Task: estimate the HSE06+D3(BJ) result for rhombohedral PbGaAlBr6 (space group R3, No. 146) (uniaxial [11-20] strain of +1%, laterally clamped).
Answer: calculated energy band gap 3.6 eV

Q: What does SevenNet-0 (machine-learned potential) give for Ta3Co7FeAl (space group P3m1)?
A: The elastic tensor component C44 is 21.72 GPa, the Poisson's ratio (Voigt–Reuss–Hill average) is 0.415, the longitudinal wave speed c_L in a polycrystal is 4.725 km/s, the v_t (polycrystal) is 1.797 km/s and the Debye temperature Θ_D from the average sound velocity is 261.2 K.

Task: estimate the PET-OMat-S (machine-learned potential) result for triclinic Ag12PtNi (space group P-1, No. 2).
Answer: volume per atom 17 Å³/atom

Q: What does r2SCAN+rVV10 give for orthorhombic Zn3Cu4 (space group Immm, No. 71)?
A: The DOS within ~0.2 eV of E_F is 0.256 states/eV per atom.

Q: What does r2SCAN0 give for orthorhombic NiRh2Cs2S4 (space group Cmme, No. 67) ((001)-plane biaxial strain: -2.4%)?
A: The calculated lowest direct bandgap is 1.272 eV.

Task: estimate the SevenNet-0 (machine-learned potential) result for orthorhombic Ni3Ti3GeSi2 (space group Imm2, No. 44).
Answer: bulk modulus K 149 GPa

Task: estimate the r2SCAN+rVV10 result for Ti2MnIr2PdAl2 (space group P-4m2) (remark: doubtful: it includes the strain energy of another functional's geometry).
Answer: E_f -0.9 eV per atom

Q: What does PBEsol give for Sc2CuC2 (space group C2/m) (-2% uniaxial strain along [001])?
A: The calculated energy band gap is 0.0 eV.

Task: estimate the HSE06 result for orthorhombic InLuOSe2 (space group Aem2, No. 39) (lattice parameters set to LaInOSe2 values).
Answer: calculated energy band gap 1.6 eV

Task: estimate the PBEsol result for CrAu5 (space group C2/m).
Answer: volume per atom 17 Å³/atom

Task: estimate the PET-MAD-S 1.6 (machine-learned potential) result for SnGe14Si (space group R3m).
Answer: E_f 0.0 eV per atom

Q: What does r2SCAN+D3(BJ) give for C10H10Br6IN2P (space group C2/m)?
A: The conduction-band effective mass is 0.79 m_0.